Relaxed structures from a DFT study of interstitial H in amorphous In-Hf oxide (In:Hf = 5:1)

They can include metastable forms and reference structures, such as a clean host or a free molecule. Learned potentials proposed many of the starting structures, and made any amorphous part.

A periodic cell (HHf10In50O95, charge -1), relaxed in r2SCAN:
156
Lattice="12.6214 0 0 0 12.6214 0 0 0 12.6214" pbc="T T T"
O 7.97 0.649 0.043
O 4.914 11.501 0.036
O 2.047 0.431 0.077
O 6.66 3.594 0.137
In 9.961 12.459 0.173
O 0.607 3.337 0.343
O 3.911 8.946 0.277
O 9.565 10.391 0.391
In 2.589 2.431 0.583
In 0.577 5.65 0.67
In 2.973 10.92 0.68
In 6.054 0.424 0.84
O 5.354 6.157 0.899
O 12.203 7.625 0.908
O 8.308 5.729 1.026
In 0.366 12.517 1.18
O 4.622 1.826 1.341
O 3.355 4.32 1.329
In 10.163 6.86 1.434
O 1.119 10.666 1.543
O 11.191 0.763 1.629
In 11.393 2.991 1.567
In 3.606 7.214 1.595
O 11.362 5.156 1.692
In 5.374 3.927 1.764
O 6.788 10.169 1.795
O 9.318 2.838 1.882
In 6.92 7.278 1.909
O 8.764 8.158 2.211
Hf 8.847 10.156 2.299
In 0.164 9.015 2.36
O 2.102 8.221 2.584
O 3.515 11.576 2.649
O 8.964 12.187 2.577
O 2.139 2.271 2.685
O 1.037 5.288 2.708
In 8.425 4.407 2.753
O 5.293 8.219 2.927
O 11.001 10.231 2.901
O 5.89 12.485 3.001
O 7.002 2.457 3.194
O 6.494 5.209 3.221
Hf 5.218 10.367 3.205
In 4.009 1.109 3.256
Hf 2.675 4.337 3.33
O 0.376 12.611 3.447
O 9.752 5.832 3.508
O 3.622 6.099 3.6
In 10.876 12.399 3.617
O 11.806 3.159 3.718
O 11.536 7.661 3.675
O 4.51 3.235 3.76
Hf 11.961 5.672 3.849
In 7.726 0.614 3.867
In 1.919 11.276 4.242
In 0.921 1.868 4.42
O 8.947 9.948 4.369
O 0.579 9.576 4.513
In 2.198 7.96 4.618
O 3.517 9.888 4.604
In 5.311 6.798 4.68
O 9.668 1.078 4.843
Hf 6.301 3.526 4.778
O 6.2 10.225 4.822
O 2.745 0.64 4.862
Hf 11.028 9.319 4.898
O 1.806 3.712 5.038
O 8.353 4.036 5.031
O 0.862 6.41 5.123
In 10.26 3.036 5.192
O 7.245 7.468 5.198
In 8.952 6.213 5.4
O 10.901 11.329 5.488
O 11.066 5.069 5.614
O 5.553 5.046 5.81
Hf 7.699 9.362 5.843
O 7.465 12.483 5.809
O 3.826 7.635 6
O 12.554 1.11 6.11
O 9.715 8.215 6.067
O 5.828 2.481 6.411
O 1.764 11.251 6.515
In 1.579 5.083 6.582
In 4.248 10.012 6.562
In 9.305 12.376 6.782
In 12.402 11.676 6.92
O 4.532 12.074 6.879
In 2.757 0.435 7.038
O 11.888 9.424 7.119
In 6.208 0.601 7.301
O 10.399 2.906 7.294
O 6.063 9.228 7.251
O 9.069 6.04 7.466
O 8.646 10.334 7.483
O 1.997 2.251 7.566
O 3.394 5.063 7.646
Hf 5.321 4.22 7.685
In 10.905 5.096 7.723
O 1.562 7.001 7.812
In 12.432 2.22 7.858
O 0.214 4.386 7.982
Hf 3.729 7.075 8.026
O 10.931 0.043 8.079
O 5.584 6.322 8.175
In 10.104 8.605 8.176
O 3.144 9.16 8.234
O 7.22 4.142 8.311
In 1.034 9.187 8.254
O 8.122 0.948 8.368
In 8.844 2.942 8.806
In 7.515 6.259 8.801
O 4.758 2.697 8.908
O 11.255 6.851 8.992
In 6.802 9.893 9.04
O 0.439 11.19 9.07
O 6.198 11.981 9.066
O 8.193 8.241 9.349
O 2.982 0.408 9.482
In 2.674 2.636 9.492
O 10.526 4.03 9.65
In 0.788 6.186 9.594
O 0.464 1.829 9.873
In 11.129 11.601 9.901
O 3.415 6.934 10.035
O 10.537 9.601 10.058
O 0.95 8.264 10.247
O 1.776 4.461 10.261
O 5.037 9.714 10.345
Hf 7.616 0.245 10.381
In 4.465 11.865 10.429
O 7.827 2.378 10.566
O 8.271 5.516 10.591
In 1.296 12.45 10.645
O 5.391 5 10.713
In 10.263 5.906 10.673
O 9.556 12.608 10.724
In 3.088 8.786 10.841
In 5.671 2.905 10.853
In 12.249 3.365 11.03
O 7.489 10.717 10.97
O 5.765 0.82 11.22
O 2.597 10.811 11.178
O 12.217 5.543 11.344
O 3.573 2.965 11.428
In 3.433 5.219 11.411
In 8.835 9.118 11.385
In 11.997 8.681 11.63
O 12.067 12.314 11.755
O 10.145 7.568 11.937
In 6.835 5.783 12.029
O 10.617 2.736 12.171
H 12.481 10.204 12.199
O 7.146 8.014 12.328
In 5.914 9.681 12.349
In 8.584 2.752 12.534
O 2.345 6.521 12.611

A periodic cell (HHf10In50O95, charge -1), relaxed in HSE06:
156
Lattice="12.6214 0 0 0 12.6214 0 0 0 12.6214" pbc="T T T"
O 2.352 6.475 0.013
O 4.913 11.507 0.04
O 2.026 0.444 0.093
O 7.97 0.638 0.06
In 9.98 12.468 0.143
O 6.659 3.601 0.16
O 0.575 3.332 0.339
O 3.922 8.946 0.257
O 9.553 10.419 0.384
In 2.573 2.444 0.587
In 0.572 5.621 0.667
In 2.971 10.907 0.675
In 6.048 0.427 0.841
O 5.388 6.208 0.93
O 12.222 7.62 0.905
O 8.288 5.797 1.047
In 0.363 12.501 1.184
O 4.624 1.823 1.343
O 3.364 4.305 1.363
In 10.176 6.862 1.417
O 1.078 10.623 1.424
O 11.185 0.74 1.628
In 11.364 2.985 1.58
In 3.613 7.204 1.589
O 11.354 5.157 1.694
In 5.362 3.925 1.771
In 6.922 7.445 1.827
O 6.793 10.085 1.786
O 9.288 2.906 1.885
O 8.81 8.171 2.198
Hf 8.879 10.162 2.3
In 0.193 9.007 2.366
O 2.139 8.235 2.593
O 3.479 11.549 2.641
O 8.963 12.172 2.621
O 2.128 2.265 2.679
O 1.027 5.266 2.706
In 8.421 4.479 2.751
O 11.016 10.223 2.899
O 5.291 8.206 2.953
O 5.874 12.441 2.97
In 4.001 1.099 3.232
O 6.467 5.1 3.23
Hf 5.212 10.352 3.21
O 6.993 2.358 3.252
Hf 2.672 4.322 3.344
O 0.38 12.588 3.437
O 9.766 5.862 3.521
O 3.623 6.085 3.597
In 10.881 12.392 3.627
O 11.78 3.105 3.714
O 11.578 7.666 3.682
O 4.492 3.196 3.778
In 7.707 0.55 3.9
Hf 11.965 5.678 3.853
In 1.934 11.276 4.271
In 0.906 1.855 4.402
O 8.982 9.917 4.374
O 0.616 9.576 4.5
In 2.216 7.946 4.615
O 3.557 9.919 4.637
In 5.316 6.767 4.67
O 2.749 0.641 4.835
Hf 6.304 3.491 4.762
O 6.264 10.239 4.778
O 9.681 1.052 4.871
Hf 11.037 9.316 4.896
O 1.773 3.694 5.041
O 8.363 4.04 5.007
O 0.886 6.399 5.122
In 10.238 3.023 5.191
O 7.244 7.453 5.205
In 8.951 6.21 5.406
O 10.934 11.318 5.487
O 11.07 5.05 5.606
O 5.574 5.031 5.804
Hf 7.701 9.349 5.833
O 7.47 12.481 5.841
O 3.829 7.626 5.987
O 12.614 1.098 6.139
O 9.734 8.201 6.074
O 5.833 2.481 6.439
O 1.772 11.291 6.51
In 1.582 5.074 6.579
In 4.227 10.05 6.598
In 9.315 12.361 6.784
In 12.414 11.665 6.934
O 4.516 12.107 6.915
In 2.749 0.479 6.991
O 11.906 9.417 7.13
O 6.054 9.279 7.236
In 6.215 0.607 7.31
O 10.408 2.901 7.296
O 9.058 6.014 7.461
O 8.649 10.329 7.462
O 2.02 2.264 7.592
O 3.401 5.076 7.605
Hf 5.329 4.225 7.677
In 10.888 5.079 7.712
In 12.459 2.246 7.848
O 1.561 6.994 7.834
O 0.202 4.399 7.966
Hf 3.721 7.072 8.01
O 10.926 12.614 8.074
O 5.583 6.319 8.18
In 10.099 8.616 8.165
O 3.118 9.161 8.214
O 7.221 4.146 8.332
In 1.016 9.159 8.29
O 8.128 0.959 8.377
In 8.833 2.941 8.808
In 7.512 6.264 8.8
O 4.745 2.75 8.945
O 11.244 6.835 8.978
In 6.809 9.914 9.025
O 0.445 11.179 9.082
O 6.204 12.004 9.073
O 8.183 8.254 9.318
O 2.974 0.437 9.54
In 2.673 2.646 9.517
In 0.752 6.163 9.582
O 10.495 4.029 9.656
O 0.445 1.865 9.865
In 11.134 11.585 9.9
O 3.466 6.983 10.031
O 10.521 9.6 10.028
O 1.82 4.503 10.218
O 0.948 8.235 10.268
O 5.036 9.765 10.323
Hf 7.619 0.26 10.384
In 4.466 11.899 10.435
O 7.821 2.386 10.581
O 8.266 5.578 10.604
In 10.259 5.919 10.654
In 1.296 12.449 10.655
O 9.557 12.596 10.716
O 5.399 5.012 10.767
In 3.112 8.815 10.82
In 5.658 2.921 10.874
In 12.179 3.327 11.048
O 7.495 10.715 10.95
O 5.768 0.835 11.229
O 2.602 10.817 11.181
O 12.199 5.497 11.334
In 3.433 5.252 11.367
In 8.85 9.132 11.369
O 3.559 2.99 11.45
In 12.012 8.671 11.644
O 12.071 12.332 11.733
O 10.159 7.576 11.925
In 6.842 5.784 12.058
H 12.348 10.25 12.128
O 10.585 2.675 12.198
O 7.149 8.051 12.291
In 5.914 9.71 12.31
In 8.557 2.726 12.559

A periodic cell (HHf10In50O95, charge -1), relaxed in r2SCAN:
156
Lattice="12.6214 0 0 0 12.6214 0 0 0 12.6214" pbc="T T T"
In 8.505 2.623 0.039
O 2.105 6.476 0.02
O 7.911 0.553 0.071
O 6.632 3.621 0.202
O 0.464 3.2 0.292
O 9.723 10.572 0.348
O 4.87 5.905 0.417
In 2.479 2.418 0.504
O 10.876 4.86 0.547
In 2.921 10.835 0.568
In 0.362 5.394 0.672
O 5.035 11.15 0.739
In 5.982 0.401 0.867
O 0.947 10.67 1.172
O 4.535 1.846 1.334
O 8.008 5.98 1.279
In 10.118 6.662 1.388
O 2.937 4.249 1.496
In 3.657 7.317 1.454
In 0.74 0.049 1.644
O 11.403 0.678 1.632
In 11.327 2.901 1.642
In 5.047 3.976 1.599
O 9.252 2.913 1.95
O 12.163 7.026 2.072
In 7.206 7.83 2.148
O 7.064 10.074 2.104
O 9.213 8.318 2.164
In 0.182 9.059 2.267
Hf 9.122 10.321 2.289
O 2.175 8.357 2.438
O 1.86 1.738 2.503
O 5.184 8.278 2.64
O 3.265 11.568 2.626
O 0.457 4.619 2.69
O 9.058 12.341 2.723
In 8.218 4.47 2.768
O 11.109 10.139 3.024
O 5.777 12.474 3.045
O 6.15 4.97 3.09
Hf 5.171 10.414 3.061
In 3.861 1.053 3.207
O 6.924 2.308 3.304
O 10.008 5.564 3.299
Hf 2.414 4.534 3.448
O 3.581 6.175 3.433
O 0.311 12.39 3.746
In 10.824 0.2 3.76
O 11.524 2.344 3.817
O 4.162 3.211 3.779
In 7.608 0.49 3.983
Hf 11.999 5.907 3.992
O 7.351 7.346 4.305
O 8.956 10.139 4.369
In 1.905 11.161 4.396
In 0.911 1.734 4.472
In 5.382 6.702 4.506
In 2.36 7.963 4.49
O 0.597 9.365 4.467
Hf 6.028 3.469 4.638
O 3.538 9.867 4.559
O 11.069 7.529 4.717
O 1.289 6.116 4.798
O 6.059 10.203 4.781
O 2.775 0.583 4.929
O 8.235 4.257 4.91
O 1.68 3.56 5.034
Hf 10.909 9.5 5.014
O 9.344 1.21 5.125
In 10.039 3.176 5.189
In 9.063 6.547 5.209
O 11.245 4.899 5.58
O 10.838 11.569 5.578
O 5.601 5.047 5.785
O 4.011 7.625 5.875
O 7.393 12.188 5.924
Hf 7.729 10.038 5.959
O 9.288 8.636 6.273
O 0.366 1.024 6.388
O 5.846 2.484 6.389
In 4.396 10.059 6.466
O 1.757 11.111 6.566
In 1.701 4.779 6.714
In 9.318 0.041 6.938
In 12.396 11.706 6.952
In 2.616 0.551 7.062
O 11.811 9.456 7.084
O 4.43 12.104 7.135
O 6.223 9.339 7.237
In 6.155 0.664 7.347
O 10.383 2.965 7.32
O 9.142 6.224 7.304
O 2.067 2.56 7.581
O 3.571 5.047 7.579
O 1.661 6.933 7.637
Hf 5.494 4.238 7.69
In 10.849 5.109 7.706
O 8.686 10.725 7.769
Hf 3.853 7.049 7.886
In 12.401 2.268 7.954
In 1.114 9.237 8
O 11.037 0.31 8.129
O 0.157 4.442 8.06
O 5.738 6.374 8.074
O 3.251 9.149 8.096
In 10.103 8.521 8.232
O 7.409 4.217 8.269
O 8.067 1.074 8.358
In 7.639 6.286 8.844
O 4.891 2.661 8.913
In 8.867 2.928 8.919
O 11.24 6.811 9.004
O 0.441 11.19 8.969
In 6.962 9.961 9.06
O 6.282 12.058 9.081
O 2.831 0.561 9.338
O 8.245 8.278 9.428
In 2.743 2.786 9.514
In 0.803 6.251 9.474
In 11.034 11.529 9.684
O 10.464 4.014 9.775
O 3.667 7.087 9.934
O 0.466 1.919 9.952
O 2.142 4.724 10.047
O 1.056 8.409 10.037
In 4.397 12 10.039
O 10.604 9.554 10.094
O 5.086 9.902 10.203
In 3.138 8.995 10.442
Hf 7.604 0.205 10.501
O 5.638 4.973 10.518
In 1.214 12.493 10.615
O 9.533 12.592 10.595
O 7.77 2.328 10.653
O 8.377 5.686 10.717
In 5.69 2.88 10.902
In 10.417 5.94 10.882
O 2.741 10.996 11.036
In 11.961 3.244 11.116
O 7.513 10.684 11.058
In 3.685 5.411 11.239
O 12.442 5.436 11.172
O 5.6 0.661 11.321
O 3.634 3.093 11.491
In 8.946 9.123 11.516
O 12.058 11.799 11.525
In 12.227 9.195 11.68
In 6.839 5.842 12.111
O 10.326 7.642 12.094
O 10.5 2.144 12.198
H 1.729 7.27 12.225
In 5.845 9.662 12.183
O 7.128 8.082 12.44
O 1.986 0.44 12.579
O 3.781 8.88 12.56
In 10.305 12.577 12.588

A periodic cell (HHf10In50O95, charge -1), relaxed in HSE06:
156
Lattice="12.6214 0 0 0 12.6214 0 0 0 12.6214" pbc="T T T"
In 8.472 2.603 0.041
O 2.096 6.455 0.034
O 7.881 0.551 0.078
O 6.621 3.616 0.193
O 0.446 3.197 0.295
O 4.862 5.91 0.418
O 9.709 10.589 0.354
In 2.472 2.415 0.51
O 10.887 4.865 0.564
In 2.921 10.826 0.577
In 0.349 5.385 0.668
O 5.039 11.127 0.729
In 5.96 0.381 0.867
O 0.97 10.671 1.217
O 4.541 1.835 1.342
O 7.996 5.989 1.279
In 10.115 6.665 1.376
O 2.957 4.22 1.512
In 3.667 7.317 1.457
In 0.728 0.048 1.637
O 11.399 0.674 1.626
In 11.294 2.886 1.622
In 5.049 3.967 1.585
O 9.227 2.947 1.925
O 12.151 7.045 2.067
In 7.208 7.845 2.143
O 9.207 8.321 2.124
O 7.082 10.08 2.142
In 0.203 9.056 2.287
Hf 9.141 10.316 2.304
O 2.18 8.326 2.446
O 1.857 1.717 2.497
O 5.192 8.287 2.623
O 3.287 11.556 2.632
O 0.492 4.657 2.685
In 8.226 4.494 2.777
O 9.087 12.331 2.759
O 11.119 10.097 3.035
O 5.784 12.471 3.04
O 6.154 4.92 3.081
Hf 5.191 10.415 3.071
In 3.853 1.043 3.201
O 10.012 5.592 3.291
O 6.95 2.28 3.352
O 3.61 6.168 3.433
Hf 2.429 4.538 3.451
O 0.313 12.394 3.74
In 10.841 0.212 3.782
O 11.519 2.354 3.791
O 4.163 3.183 3.796
In 7.625 0.471 3.985
Hf 12.002 5.916 3.98
O 7.356 7.298 4.278
O 8.972 10.11 4.382
In 1.909 11.171 4.402
In 0.911 1.742 4.465
In 5.393 6.679 4.511
In 2.38 7.968 4.492
O 0.626 9.365 4.473
Hf 6.022 3.446 4.635
O 3.536 9.876 4.581
O 11.067 7.519 4.746
O 1.299 6.131 4.796
O 6.065 10.195 4.799
O 2.761 0.589 4.921
O 8.271 4.258 4.897
O 1.677 3.568 5.031
Hf 10.919 9.494 5.031
O 9.373 1.204 5.143
In 10.051 3.169 5.196
In 9.069 6.54 5.204
O 11.258 4.888 5.563
O 10.848 11.559 5.584
O 5.636 5.036 5.78
O 4.026 7.612 5.865
O 7.409 12.193 5.913
Hf 7.742 10.046 5.972
O 9.296 8.641 6.303
O 0.307 1.057 6.362
O 5.848 2.478 6.407
In 4.415 10.066 6.465
O 1.74 11.162 6.567
In 1.69 4.81 6.689
In 9.326 0.045 6.949
In 12.391 11.734 6.96
In 2.629 0.549 7.054
O 11.825 9.459 7.1
O 4.442 12.117 7.094
O 6.228 9.356 7.247
In 6.173 0.647 7.33
O 10.387 2.976 7.331
O 9.135 6.196 7.283
O 3.569 5.045 7.528
O 2.058 2.52 7.591
O 1.664 6.915 7.636
Hf 5.492 4.24 7.683
In 10.848 5.105 7.686
O 8.666 10.748 7.765
In 12.415 2.282 7.948
Hf 3.835 7.043 7.876
O 0.159 4.449 8.034
In 1.112 9.263 8.008
O 11.032 0.293 8.143
O 5.725 6.361 8.083
O 3.235 9.15 8.062
In 10.111 8.529 8.247
O 7.4 4.222 8.289
O 8.07 1.079 8.352
In 7.637 6.296 8.824
O 4.864 2.708 8.936
In 8.853 2.934 8.916
O 11.226 6.799 8.991
O 0.445 11.201 8.975
In 6.963 9.972 9.061
O 6.267 12.074 9.084
O 2.841 0.556 9.351
O 8.245 8.288 9.405
In 2.737 2.796 9.511
In 0.798 6.237 9.463
In 11.052 11.537 9.711
O 10.448 4.006 9.782
O 0.458 1.945 9.945
O 3.678 7.105 9.927
O 2.165 4.746 10.026
O 1.068 8.39 9.998
O 10.601 9.564 10.096
In 4.396 12.009 10.067
O 5.071 9.914 10.193
In 3.129 8.998 10.438
Hf 7.593 0.209 10.508
O 7.753 2.324 10.65
O 5.635 4.983 10.558
In 1.228 12.504 10.618
O 9.516 12.567 10.605
O 8.363 5.721 10.703
In 5.672 2.893 10.907
In 10.404 5.935 10.855
O 7.497 10.67 11.049
In 11.94 3.234 11.122
O 2.743 10.994 11.05
In 3.69 5.428 11.232
O 12.426 5.424 11.158
O 5.588 0.664 11.326
O 3.612 3.095 11.494
In 8.945 9.137 11.524
O 12.064 11.892 11.518
In 12.231 9.105 11.666
In 6.84 5.849 12.114
O 10.296 7.622 12.071
O 10.473 2.149 12.203
In 5.822 9.646 12.158
H 1.727 7.258 12.262
O 7.117 8.097 12.438
O 1.983 0.442 12.588
O 3.764 8.875 12.552
In 10.312 12.578 12.581

A periodic cell (Hf10In50O95), relaxed in r2SCAN:
155
Lattice="12.6214 0 0 0 12.6214 0 0 0 12.6214" pbc="T T T"
O 2.191 6.38 0.015
O 7.806 0.466 0.146
In 8.474 2.495 0.129
O 6.65 3.563 0.235
O 0.449 3.204 0.324
O 9.798 10.522 0.361
In 2.452 2.4 0.533
O 10.929 4.907 0.497
O 4.958 5.814 0.479
In 0.497 5.401 0.638
O 0.643 9.904 0.58
In 2.758 10.326 0.694
In 5.851 0.267 0.918
O 4.903 10.976 0.914
O 8.097 5.943 1.247
O 4.492 1.783 1.387
In 10.22 6.65 1.405
In 3.603 7.153 1.416
O 11.468 0.589 1.648
In 5.078 3.912 1.636
O 2.984 4.177 1.576
In 0.844 0.039 1.734
In 11.358 2.897 1.661
O 9.278 2.887 1.999
O 12.248 7 2.116
In 7.268 7.742 2.135
O 9.265 8.296 2.093
O 7.13 10.017 2.114
Hf 9.185 10.286 2.313
O 2.334 8.553 2.38
In 0.205 8.979 2.393
O 2.525 11.551 2.373
O 1.857 1.806 2.583
O 5.237 8.149 2.638
O 0.464 4.595 2.707
In 8.263 4.487 2.765
O 9.024 12.301 2.752
O 6.188 4.92 3.105
O 11.161 10.115 3.067
Hf 5.303 10.244 3.093
O 5.59 12.356 3.128
In 3.864 1.153 3.307
O 6.814 2.193 3.328
O 10.066 5.522 3.282
Hf 2.411 4.492 3.492
O 3.55 6.186 3.459
In 10.791 0.195 3.774
O 11.505 2.333 3.835
O 0.246 12.379 3.821
O 4.179 3.232 3.891
In 7.544 0.415 4.004
Hf 12.035 5.865 4.024
O 7.437 7.212 4.259
In 2.444 7.952 4.45
O 8.982 10.068 4.384
In 1.874 11.15 4.436
In 0.874 1.716 4.516
In 5.426 6.674 4.49
O 0.681 9.3 4.498
O 3.627 9.995 4.484
Hf 6.109 3.466 4.696
O 11.074 7.52 4.689
O 1.308 6.126 4.819
O 6.191 10.009 4.782
O 2.751 0.531 4.927
O 8.241 4.198 4.9
O 9.305 1.194 5.121
O 1.609 3.553 5.076
Hf 10.9 9.47 5.07
In 10.043 3.148 5.22
In 9.128 6.491 5.244
O 11.16 4.939 5.62
O 10.802 11.547 5.612
O 5.659 5.062 5.824
O 4.058 7.707 5.86
O 7.367 12.15 5.948
Hf 7.784 10.03 6.03
O 9.31 8.627 6.323
O 0.39 0.998 6.438
O 5.887 2.5 6.449
In 4.416 10.044 6.462
O 1.748 11.073 6.59
In 1.715 4.722 6.777
In 9.286 0.07 6.941
In 12.379 11.689 6.959
In 2.623 0.51 7.085
O 11.811 9.415 7.096
O 4.447 12.097 7.07
O 10.36 2.949 7.349
O 6.245 9.375 7.279
In 6.13 0.667 7.42
O 9.159 6.241 7.361
O 3.592 5.08 7.521
O 2.113 2.519 7.61
Hf 5.503 4.243 7.739
O 1.641 6.972 7.7
In 10.843 5.079 7.78
Hf 3.862 7.061 7.889
O 8.723 10.758 7.851
In 12.389 2.244 7.984
In 1.114 9.218 8.013
O 11.015 0.337 8.116
O 0.148 4.393 8.071
O 5.739 6.393 8.128
O 3.251 9.155 8.123
O 7.417 4.23 8.343
In 10.117 8.437 8.262
O 8.045 1.055 8.387
O 4.906 2.634 8.944
In 7.647 6.293 8.899
In 8.848 2.893 8.976
O 0.379 11.153 8.969
O 11.267 6.787 9.062
In 6.953 9.968 9.117
O 6.229 12.051 9.155
O 2.822 0.465 9.37
In 0.876 6.246 9.545
O 8.247 8.291 9.465
In 2.754 2.707 9.56
In 10.899 11.533 9.599
O 10.444 3.982 9.825
O 3.569 7.031 9.905
O 0.434 1.855 9.966
O 2.193 4.663 9.982
O 0.976 8.464 10.143
O 10.564 9.557 10.078
In 4.348 11.921 10.169
O 5.069 9.866 10.264
O 5.611 4.956 10.549
In 3.119 8.921 10.495
Hf 7.555 0.161 10.594
In 1.176 12.424 10.625
O 7.742 2.274 10.713
O 9.504 12.599 10.658
O 8.444 5.792 10.782
In 5.673 2.862 10.947
In 10.491 5.929 10.965
In 11.96 3.199 11.143
O 12.493 5.36 11.143
O 7.502 10.65 11.129
O 2.681 10.902 11.186
In 3.622 5.398 11.318
O 5.533 0.589 11.406
O 11.999 11.622 11.442
O 3.623 3.044 11.529
In 12.172 9.355 11.509
In 8.954 9.064 11.56
In 6.854 5.774 12.129
O 10.635 7.778 12.105
In 5.843 9.613 12.247
O 10.5 2.097 12.264
O 1.748 0.524 12.539
O 7.183 8.058 12.46
O 3.883 8.689 12.524
In 10.381 12.524 12.596
